Simulation summary

compound & space group & case & functional & remark & result \\
\hline
zinc-blende boron arsenide & - & S replacing As, neutral charge state, 1 unpaired electron, defect concentration 1 × 10²⁰ cm⁻³, T = 300 K, RTA & r2SCAN + T-matrix and Boltzmann transport & this method missed its lab check; leaves out scattering by the defect's spin or reorientation & vibrational frequency below which modes carry 50% of the phonon heat flux 3.4 THz; phonon mean free path at 50% cumulative thermal conductivity 230 nm \\
8-formula-unit BaTiO3 perovskite supercell with 1 La substituted for Ba and 1 Al for Ti & - & single stress-free SQS, space group R3m, pseudocubic axes a ≤ b ≤ c, single-domain response at 0 K and constant strain & PBEsol & the same calculation in r2SCAN+rVV10 missed its lab check; the cell is polar, so this may be a frozen ferroelectric's response & avg. static dielectric constant κ 103; a-axis static dielectric constant 103; static κ along the b axis 103; static k value in the c direction 103 \\
adsorbed acacH on Ir(100) & - & Hacac: acetylacetone (enol) & r2SCAN+rVV10//rev-vdW-DF2 & the same calculation in rev-vdW-DF2 missed its lab check on binding energies & adsorption Gibbs free energy ΔG_ads(T, p) at T = 200 °C and p = 10 Pa, harmonic approximation -1.20 eV; adsorption Gibbs free energy ΔG_ads(T, p) at T = 300 °C and p = 10 Pa, harmonic approximation -0.88 eV; adsorption Gibbs free energy ΔG_ads(T, p) at T = 400 °C and p = 10 Pa, harmonic approximation -0.56 eV \\
amorphous GaF3 & - & top Ga atom (originally bonded to 5 F) carrying 3 HCOO (the surface has 3 F fewer), 1.39 nm² surface cell & r2SCAN+rVV10 & one site of one small amorphous model & Bader charge on Ga 2.12 e; overall QTAIM (Bader) charge of the ligands -1.92 e; displacement of the Ga atom toward the vacuum 1.47 angstrom; smallest bond length linking the gallium atom to the surface 1.92 angstrom; number of remaining Ga–surface bonds 1 \\
rutile GeO2 & P42/mnm & As on Ge's site next to a vacancy of Ge, charge -2, spin 1/2, about C1 symmetry & HSE06 & - & N↑ − N↓ summed over all As atoms 0.00 electrons; N↑ − N↓ summed over all Ge atoms -0.02 electrons; N↑ − N↓ summed over all O atoms 1.02 electrons \\
HfSi2 (hafnium disilicide) & Cmcm & decohesion between adjacent (100) planes, C49 structure, axes c < a < b, cut through an atomic plane whose atoms are split between the two faces, 1 Hf + 1 Si per cell outermost on one face and 1 Hf + 3 Si per cell on the other & RPBE on rescaled r2SCAN geometries & not checked against measurements; may be of another magnetic state & ideal work of separation to form two surfaces relaxed with (1×1) periodicity 3.28 J/m² \\
Ti5Si3 (pentatitanium trisilicide) & P63/mcm & vacancy-mediated migration of In, Ti-substitutional, in a pair with V_Ti, rich limits at Δμ_i = 0 or zero vacancy formation energy, whichever is reached first, without other compounds & optB86b-vdW on r2SCAN geometries & the same calculation in r2SCAN missed its lab check; an upper bound; diffusion in real samples may be far faster & activation energy for diffusion including vacancy formation in the titanium-rich limit 5.17 eV; activation energy for diffusion including vacancy formation in the silicon-rich limit 3.93 eV \\
hexagonal La2O3 & P-3m1 & Mn on La's site, charge 0, spin 2, about C1 symmetry, nucleus: La with 7 O at 2.34 to 2.98 Å, 3.91 Å from the atom with the most spin & HSE06 & hardly checked against measurements for such a metal; the isotropic part lacks core polarization & ¹³⁹La Fermi contact hyperfine coupling 3.43 MHz; ¹³⁹La dipolar hyperfine term A_dip (A∥ = A_iso + 2A_dip) 0.33 MHz \\
pristine Al(111) surface & - & reaction OMe* + H* → MeOH (ligand's removal by adsorbed hydrogen; following MeOH → OMe* + H*), 1.10 nm² surface cell & transition-state theory on rev-vdW-DF2//r2SCAN+rVV10 & not checked against measurements & log10 of the rate constant in s⁻¹ at 100 °C -0.5; log10 of the rate constant in s⁻¹ at 200 °C 2.5; log10 of the rate constant in s⁻¹ at 300 °C 4.4; log10 of the rate constant in s⁻¹ at 400 °C 5.8 \\
an intermediate of the gas-phase ligand exchange ZrF4 + BCl3 → ZrClF3 + BCl2F & - & singlet, with both the old and the new bonds & ωB97X-D3(BJ) & - & ΔS with respect to the free reactants at 298 K and 1 bar -156.3 J/(mol K); r_Zr–Cl (extra reactant–reactant bond) 2.69 angstrom; Mayer bond index of the additional Zr–Cl bond joining the two reactants 0.44; Hirshfeld fragment charge (first reactant) -0.04 e \\
Si2CN4 (silicon carbodiimide nitride) & Aea2 & Ni replacing Si & r2SCAN & - & QTAIM charge of the Ni atom with the defect in the -1 charge state 1.32 e; QTAIM charge of the Ni atom with the defect in the -2 charge state 1.16 e \\
gallium zinc oxide (amorphous, 1 Ga per 1 Zn) & - & Zn atom (bonded to 4 O; 3.40 Å from the defect) at an O vacancy (charge +2; the missing O was bonded to 1 Ga and 2 Zn; nearest metals Zn at 1.9 Å, Ga at 2.4 Å, Zn at 2.4 Å, Ga at 2.7 Å and Zn at 2.8 Å) & r2SCAN & not checked against measurements; a learned potential made the glass; without the cell's charged background, about 0.2 eV higher per unit of positive charge; with the core hole its sign may differ & Zn 1s BE shift (initial state only) vs. mean Zn BE of the defect-free film 0.04 eV; Zn 1s binding energy shift in the initial-state approximation, relative to the same atom without the defect 0.06 eV \\
3C-SiC & F-43m & Ag on Si's site, 3C polytype, charge -2, spin 1/2, about C3v symmetry, nucleus: Si with 4 C at 1.82 to 1.90 Å, 4.97 Å from the atom with the most spin, mean of 3 alike & PBEsol on HSE06 geometries & a mean over unlike nuclei or directions; the isotropic part lacks core polarization & ²⁹Si a_iso -2.88 MHz; axial spin-dipolar term b of the ²⁹Si A-tensor (A∥ = a_iso + 2b) -0.75 MHz \\
hydroxylated monoclinic HfO2(-111), with 2.3 terminal OH and 2.3 bridging OH per nm² & - & reaction O-H* + NiCp2 → O-Ni(C5H5)* + CpH (first ligand exchange), 1.31 nm² cell & HSE06-D3(BJ)//r2SCAN+rVV10 & r2SCAN+rVV10 missed its lab check on barriers; a higher saddle may lie on the way; a spin crossing wasn't calculated; the saddle may be that of another motion & E_a from an intermediate 1.39 eV; transition-state energy relative to the separated reactants 0.11 eV; activation energy of the reverse reaction starting from an intermediate 1.31 eV; overall energy barrier including desorption (largest rise from any state to a later one) 1.45 eV \\
monoclinic ZrO2 & P21/c & C on O's site next to Ge on Zr's site, charge -2, at a 4-fold site of O, C1 symmetry, atom: the defect's C, with 1 Ge, 3 Zr and 2 O as neighbours & r2SCAN & - & highest local vibrational mode (LVM) frequency with only this atom allowed to move 764 cm⁻¹; middle principal Einstein frequency of the atom with the rest of the lattice held fixed 571 cm⁻¹; single-atom vibrational frequency in the softest direction with all other atoms frozen 499 cm⁻¹ \\
amorphous InGaZnO_x (In/Ga/Zn molar ratio 3/2/1) & - & O atom (neighbours Zn at 2.08 Å (which has 4 O), In at 2.15 Å (6 O), In at 2.18 Å (6 O), In at 2.23 Å (6 O); 2.7 Å from the defect) at an O vacancy (charge +2; the missing O was bonded to 1 Ga and 3 Zn; nearest metals Zn at 2.4 Å, Zn at 2.5 Å, Zn at 2.6 Å, Ga at 2.7 Å and In at 3.1 Å) & r2SCAN ΔSCF & not checked against measurements; a learned potential made the glass; without the cell's charged background, about 0.2 eV higher per unit of positive charge & E_B(O 1s) − ⟨E_B(O 1s, defect-free film)⟩ -0.11 eV \\
a-SiO2 with 1.4 free OH/nm² & - & ligand transfer O* + POCl3 → O-POCl2* + Cl*, which hands Cl to a top Si atom (originally bonded to 4 O), 1.45 nm² surface cell & r2SCAN+rVV10 & one patch of a glass that a learned potential made; the site is in a strained three-membered ring; the surface is metastable, as it has a lower form & r(Cl-Si) at the TS, bond formed 2.39 angstrom; r(P-O) at the TS, bond formed 1.88 angstrom; P-Cl separation at the saddle point (bond broken in the reaction) 2.17 angstrom; lower bound on the imaginary-mode wavenumber of the transition state 174 cm⁻¹ \\
amorphous Ga2O3 & - & O atom (of those within 4 Å) whose 1s level changes most at an O vacancy holding one H (charge -1; with two electrons trapped on metals) & HSE06 on r2SCAN geometries & such values missed their lab check; a learned potential made the glass; some sites aren't minima in HSE06; some sites include a lasting rearrangement of the glass & mean magnitude of the ¹⁷O quadrupolar coupling constant C_Q over 27 sites 5.25 MHz; smallest absolute ¹⁷O quadrupole coupling constant C_Q among 27 sites 2.86 MHz; greatest magnitude of C_Q = e²qQ/h for ¹⁷O among 27 sites 7.52 MHz; 1σ width of the distribution of oxygen-17 quadrupolar coupling (C_Q) magnitudes over 27 sites 1.01 MHz; magnitude of the ¹⁷O quadrupole coupling constant C_Q (e²qQ/h), mean of 4 sites bonded to 2 Ga 5.27 MHz; magnitude of the ¹⁷O quadrupole coupling constant C_Q (e²qQ/h), mean of 22 sites bonded to 3 Ga 5.35 MHz \\
GaN(10-10), with one OH on each top Ga and one H on each top N & - & etch step *NH + HI(g) → I (on 1 Ga) + *NH-H (HI splitting its H-I bond), 0.99 nm² cell & r2SCAN+rVV10 & - & highest occupied level of the slab relative to the vacuum level before reaction -6.52 eV; slab LUMO energy vs. vacuum before the reaction step -3.64 eV; highest occupied energy level of the slab relative to vacuum after the reaction step and removal of any gaseous product -6.65 eV; E_LUMO − E_vac of the slab (after the step, any gaseous product desorbed) -4.03 eV \\
GaP:Si (F-43m, N_Si = 7.7×10²⁰ cm⁻³, 3.12% of P sites) & - & periodic neutral impurities, r2SCAN lattice of the undoped host, spin-orbit coupling neglected & LAK on r2SCAN geometries & the same calculation in HSE06 missed its lab check & m*_opt (holes) 0.493 m_0; bare plasma energy 1.47 eV \\
initially clean InP(110) after adsorption of 24.5 O atoms per nm² & - & removal of one surface atom as In(g), 1.47 nm² surface cell & r2SCAN+rVV10 & not checked against measurements; a rebuilt layer, which a real surface needn't reach; an upper bound & lowest-energy removal cost among the sites examined, any ligands taken off the surface 5.93 eV \\
otherwise H-passivated (110) surface of Si & - & band of the umbrella of GeH3 bonded to Ge (one mode per cell) at the reacting site after the step GeH4(g) → GeH3* + H* (at two bonded surface atoms (bare Ge and bare Ge)), cell area 1.3 nm² & rev-vdW-DF2 & not checked against measurements; the product may have lower forms & out-of-plane IR intensity per cell 90 km/mol \\
gas-phase dissociative ionization e⁻ + TeCl(OSiMe3) → Te(OSiMe3) + Cl⁺ + 2 e⁻ & - & - & CCSD(T)//ωB97X-D3(BJ) & not checked against measurements & reaction threshold energy from thermochemistry at 0 K 15.59 eV \\
5-fold site of α-AlF3(01-12) & - & ligand transfer F* + SiCl4 → Cl* + SiFCl3, which hands Cl to a top Al atom (originally bonded to 5 F; already with 1 Cl in place of as many F), 1.92 nm² surface cell & HSE06-D3(BJ)//r2SCAN+rVV10 & not checked against measurements; other bonds change too; the ligand ends on another atom & energy of the separated products relative to the most strongly bound state found 1.03 eV \\